| compound | space group | case | method | remark | calculated energy band gap [eV] |
|---|---|---|---|---|---|
| Bi2Ag5Cs | P3m1, #156 | - | r2SCAN+SOC | - | 0.00 |
| MoTaGe2Si2 | Amm2, #38 | - | HSE03 | - | 0.00 |
| Si4Ge3Sn | Pm | - | HISS+SOC | - | 0.61 |
| BaLiN | P4_2/mmc, #131 | - | HSE06 hybrid DFT | doubtful | 0.32 |
| CdCaK2Sb2 | P-4m2, #115 | ε_[100] = +2.4%, uniaxial | DD-r2SCANH | - | 1.58 |
| NaPdPS4 | I4/mcm | - | HSE06 hybrid DFT | - | 2.35 |
| Sb2Se2Te | R-3m, #166 | ε_[0001] = -1%, uniaxial | r2SCANh | - | 0.61 |
| Cu4PdSb | F-43m, #216 | shear strain of +3.38% between the [001] and [110] directions | HSE06 hybrid DFT | - | 0.00 |